Crystal  Space group  Case  Functional  Remark  Result
alpha-gallium nitride  -  pair made of Ga-site Si and Ga-site Mn (Si_Ga–Mn_Ga), charge +1, spin 2, about Cs symmetry, nucleus: Ga with 4 N at 1.94 to 1.98 Å, 3.19 Å from the atom with the most spin  HSE06  -  quadrupole coupling eQVzz/h of ⁶⁹Ga 8.69 MHz; field-gradient asymmetry η 0.23; net spin on the atom (in its Voronoi cell) 0.004 electrons; net s spin on the atom (in its PAW sphere) 0.003 electrons; net p spin on the atom (in its PAW sphere) 0.002 electrons
the reaction MoH2Cp2* → MoH2(cyclo[CCHCHCHCH])(Cp)* + H* on Mo(110) precovered with 11.4 H per nm²  -  1.75 nm² cell  harmonic transition-state theory on rev-vdW-DF2  this method missed its lab check on clean surfaces' barriers; an adsorbate's ring lies on the surface, and has nearly left its metal; an adsorbed state may be short-lived; the barrier may be far too high, as the path may not begin at the reactant's lowest pose; may be too fast, as any rise to the separated fragments isn't counted  log10 of the forward rate constant in s⁻¹ (200 °C) 2.4; log10 of the forward rate constant in s⁻¹ (300 °C) 4.3; log10 of the forward rate constant in s⁻¹ (400 °C) 5.7
β-gallium oxide  C2/m, no. 12  Ga-site Rh (Rh_Ga), 1 × 10²⁰ charge-neutral defects per cm³ on octahedral gallium sites  PBEsol (partly with r2SCAN force constants) + T-matrix and Boltzmann transport  the same calculation in r2SCAN missed its lab check; the longest shear waves are probably too slow  mean phonon-defect scattering rate from the force-constant change alone (1 THz) 0.10 ns⁻¹
Cu(111) (clean surface)  -  N atom (bonded to 2 C and Si) of intact adsorbed SiH2(NEt2)2, surface coverage 0.67 nm⁻²  r2SCAN ΔSCF on r2SCAN+rVV10 geometries  not checked against measurements  core-level N 1s binding-energy shift (relative to N bonded to 2 C and Si in gaseous SiH2(NEt2)2, after adding the adsorbate-free surface's work function) -0.40 eV; initial-state part of the N 1s shift (relative to N bonded to 2 C and Si in gaseous SiH2(NEt2)2, after adding the adsorbate-free surface's work function) 1.63 eV; final-state (screening) part of the N 1s shift (relative to N bonded to 2 C and Si in gaseous SiH2(NEt2)2, after adding the adsorbate-free surface's work function) -2.03 eV
the gas-phase dissociative ionization e⁻ + MoCpCl(CO) → MoCl(CO) + Cp⁺ + 2 e⁻  -  -  CCSD(T)//ωB97X-D3(BJ)  not checked against measurements; a large triples correction  thermochemical threshold energy at 0 K 12.36 eV
α-cristobalite SiO2(101) with 4.9 single silanols per nm²  -  C atom (in a molecule with no bond to the surface; bonded to 2 H, N and C; one of 4 alike) of intact adsorbed Zr(NEtMe)4, coverage 0.61 per nm²  HSE06 ΔSCF on r2SCAN+rVV10 geometries  not checked against measurements; at best metastable, as a reacted form is lower  core-level C 1s binding-energy shift (relative to C bonded to 2 H, N and C in gaseous Zr(NEtMe)4) 0.16 eV
Zn segregant at the N-terminated Rh(111)/TiN(111) coincidence interface  -  one impurity atom per 1.00 nm², near-coincidence match of 16:13 surface cells, in-plane rotation 13.9°, misfit accommodated by straining TiN -0.4% and -0.4%  r2SCAN  this method missed its lab check; an idealized interface, with no sites tried inside the TiN; the host has moments that may be an artifact  Rice-Wang change in the work of separation per solute atom (negative if embrittling) (solute on the TiN fracture surface) 0.40 eV; change in the work of separation per area (solute on the TiN fracture surface) 0.06 J/m²
polar orthorhombic (Pca21) ZrO2 with Y on 6.25% of the cation sites and V on 6.25% of the cation sites  -  stress-free, one quasi-random Zr28Y2V2O64 cell, single domain, axis 1 the long one and 3 along the polarization as counted from fluorite  PBEsol  not checked against measurements; uncertain, as one strain is very soft; functionals disagree widely  piezoelectric constant d33 -0.6 pm/V
amorphous InZnO_x (In/Zn = 2/1)  -  In atom (with a share of the trapped electrons; neighbours O at 2.20, 2.22, 2.23 and 2.40 Å; nearest metal In at 2.94 Å; 3.37 Å from the defect) at interstitial H (charge -1; as a hydroxyl; nearest metals In at 2.4 Å, In at 2.7 Å, In at 2.7 Å, In at 3.3 Å and In at 3.4 Å)  r2SCAN  not checked against measurements; a learned potential made the glass; it may ionize in a larger cell; metals trap two of the electrons, and in HSE06 such forms are almost never as stable as charge +1; without the cell's charged background, about 0.2 eV higher per unit of positive charge; with the core hole its sign may differ  initial-state In 1s binding-energy shift (relative to its element's mean in the defect-free film) 0.38 eV; initial-state In 1s binding-energy shift (relative to the same atom without the defect) 0.29 eV
[Hf(C2H3O2)2(OH)3(H2O)]⁻(aq)  -  pentagonal bipyramidal, singlet, ligand bound by 3 carboxyl O; ligand, in any protonation state: acetate  ωB97M-V/SMD//B3LYP-D4 with no outer waters  -  lowest Wiberg bond order from Hf to the ligand's carboxyl O 0.30; highest Wiberg bond order from Hf to the ligand's carboxyl O 0.47; lowest Wiberg bond order from Hf to hydroxide 0.74; highest Wiberg bond order from Hf to hydroxide 0.76; Wiberg bond order from Hf to water 0.30
Br2 adsorbed on bare monoclinic HfO2(-111)  -  coverage 0.76 per nm², intact  r2SCAN+rVV10  at best metastable, as a reacted form is lower in r2SCAN+rVV10  deformation energy of the surface 0.14 eV; deformation energy of the adsorbate 0.04 eV; interaction energy of the deformed adsorbate and surface -1.08 eV; nonlocal dispersion term of the adsorption energy -0.32 eV; zero-point energy change on adsorption 0.02 eV; highest harmonic wavenumber of the adsorbate 256 cm-1
the reaction NH3* → NH2* + H* on Rh(111) precovered with 3.0 PF3 per nm²  -  1.01 nm² cell  rev-vdW-DF2  not checked against measurements  reaction energy (each species adsorbed separately) 0.22 eV
Si2N2O  Cmc21  B on Si's site next to N on O's site, charge -1, spin 1/2, about C1 symmetry, nucleus: N with 1 B at 1.60 Å and 2 Si at 1.71 Å, 2.52 Å from the atom with the most spin  DD-PBE0 on HSE06 geometries  -  isotropic ¹⁴N hyperfine coupling a 5.84 MHz; axial ¹⁴N hyperfine coupling b (A∥ = a + 2b) 1.98 MHz; quadrupole coupling eQVzz/h of ¹⁴N -2.39 MHz; net spin on the atom (in its Voronoi cell) 0.032 electrons
the reaction Ni(Me-amd)2(g) + [Al(CH3)2Cl]2(g) → NiAl(s) + Al(Me-amd)Cl2(g) + CH3NC(CH3)NCH2(g) + 1/2 H2(g) + 4 CH3(g)  -  Me-amd: N,N'-dimethylacetamidinate  RPBE//rev-vdW-DF2  this method missed its lab check, putting depositions too far uphill  electronic reaction energy 5.35 eV; reaction free energy with each gas at 1 bar (200 °C) 1.70 eV; reaction free energy with each gas at 1 bar (300 °C) 1.05 eV; reaction free energy with each gas at 1 bar (400 °C) 0.41 eV
fluorinated ZnO(10-10) (wurtzite) with F at 11.9 per nm²  -  surface Zn atom (bonded to 2 O and F, and to 2 F of the adsorbate; 2.5 Å below the adsorbate-free surface's top heavy atom) beside reacted NF3 (split into NO (with O from the slab, with no bond to the surface) and 3 × F (on Zn)), surface coverage 0.75 nm⁻²  r2SCAN ΔSCF on r2SCAN+rVV10 geometries  its lab check passed, but had no case like this; the surface is metastable, as it has a lower form; its calibration, in a metal, may not carry over; other products may be lower  core-level Zn 2p3/2 binding energy (from the vacuum level of the adsorbate-free surface, calibrated to one measured line) 1028.67 eV
4H-silicon carbide  P63mc, no. 186  pair made of Si-site Mg and Si-site Be (Mg_Si–Be_Si), at two h-type Si lattice sites, spin moment 1 μB in the -1 charge state and 0 μB in the -2 charge state, the -2 state being metastable rather than the lowest-energy form  HSE06  the spin is unsure; such values missed their lab check  emission width at 0 K (electron capture at charge -1) 0.42 eV; emission width at 0 K (hole capture at charge -2) 0.35 eV
amorphous In2O3 (a-In2O3)  -  O atom (bonded to 3 In; 3.58 Å from the defect) at interstitial H (charge -1; as a hydroxyl; nearest metals In at 2.6 Å, In at 2.7 Å, In at 2.7 Å, In at 2.8 Å and In at 2.9 Å)  LAK on r2SCAN geometries  such values missed their lab check; a learned potential made the glass; it may ionize in a larger cell; metals trap two of the electrons, and in HSE06 such forms are almost never as stable as charge +1; includes a lasting rearrangement of the glass  quadrupole coupling C_Q of ¹⁷O 5.00 MHz
amorphous InGaZnO_x (In/Ga/Zn molar ratio 3/2/1)  -  Ga atom (bonded to 5 O; 3.38 Å from the defect) at an O vacancy (charge +2; the missing O was bonded to 3 In and 1 Zn; nearest metals In at 2.3 Å, In at 2.3 Å, Zn at 2.5 Å, In at 2.5 Å and Ga at 3.4 Å)  LAK on r2SCAN geometries  such values missed their lab check; a learned potential made the glass; includes a lasting rearrangement of the glass  quadrupole coupling C_Q of ⁷¹Ga -12.8 MHz
rhodium aluminide (RhAl)  Pm-3m, no. 221  Na solute, element-rich limits at μi = μi(pure element) or where a vacancy formation energy reaches zero, other compounds neglected  RPBE on r2SCAN geometries  the same calculation in r2SCAN missed its lab check; this route is in doubt  equilibrium activation energy of diffusion by Rh vacancies, from its most stable site (Rh-rich) 7.67 eV; equilibrium activation energy of diffusion by Al vacancies, from its most stable site (Rh-rich) 2.05 eV; equilibrium activation energy of diffusion by Rh vacancies, from its most stable site (Al-rich) 3.01 eV; equilibrium activation energy of diffusion by Al vacancies, from its most stable site (Al-rich) 3.73 eV
amorphous InZnO_x (In/Zn = 1/5)  -  O atom (bonded to 3 In and 1 Zn; 3.58 Å from the defect) at interstitial H (charge -1; as H on metal; nearest metals In at 1.8 Å, Zn at 2.7 Å, In at 2.8 Å, Zn at 2.9 Å and Zn at 2.9 Å)  r2SCAN  not checked against measurements; a learned potential made the glass; usually not the lowest form at this charge; includes a lasting rearrangement of the glass; without the cell's charged background, about 0.2 eV higher per unit of positive charge; with the core hole its sign may differ  initial-state O 1s binding-energy shift (relative to its element's mean in the defect-free film) 0.47 eV; initial-state O 1s binding-energy shift (relative to the same atom without the defect) 0.14 eV
otherwise clean InP(110) surface  -  reaction AsH2C(CH3)3(g) + Cl* → AsHC(CH3)3* + HCl(g) (exchange with a surface group; the molecule's H atom bonds to the surface group's Cl atom, and the rest of the molecule stays on the surface) at a surface In atom, P-H at a neighbouring site, 1.47 nm² periodic surface cell  r2SCAN+rVV10  not checked against measurements  adsorption energy before reaction (negative if bound) -1.05 eV; reaction energy (from the separated reactants to the separated products) 0.70 eV
bare tetragonal SrTiO3(001), SrO-ended  -  ordered monolayer of the carboxylic acid C13H26O2 (R-COOH → RCOO* + H*, R = dodecyl, H* on a surface anion), 3.3 molecules/nm², 1 per cell  BEEF-vdW on rev-vdW-DF2 geometries  this kind of calculation missed its lab check; such changes were mostly too negative  change in work function on coating (the step in the vacuum level, with no band bending) 1.60 eV
Si(001) 2×1 surface without co-adsorbates  -  reaction F* + H* → HF(g) (recombinative desorption) at facing atoms of two dimer rows (Si-F and Si-H), 2.36 nm² supercell  transition-state theory on RPBE//r2SCAN+rVV10  r2SCAN+rVV10 missed its lab check on barriers; a state with two lone dangling bonds may have a lower, spin-polarized form  log10 of the rate constant of crossing the barrier in s⁻¹ (400 °C) -5.3; log10 of the rate constant of crossing the barrier in s⁻¹ (600 °C) -0.9; log10 of the rate constant of crossing the barrier in s⁻¹ (800 °C) 1.8; log10 of the rate constant of crossing the barrier in s⁻¹ (1000 °C) 3.7
reaction NiCp(NO)* → Ni(Cp)* + NO* on Ni/Si-terminated NiSi(111) precovered with 2.6 Si per nm²  -  supercell area of 1.16 nm²  harmonic transition-state theory on RPBE//rev-vdW-DF2  an adsorbed state may be short-lived; may be too fast, as any rise to the separated fragments isn't counted  log10 of the forward rate constant in s⁻¹ (200 °C) 12.5; log10 of the forward rate constant in s⁻¹ (300 °C) 12.6; log10 of the forward rate constant in s⁻¹ (400 °C) 12.6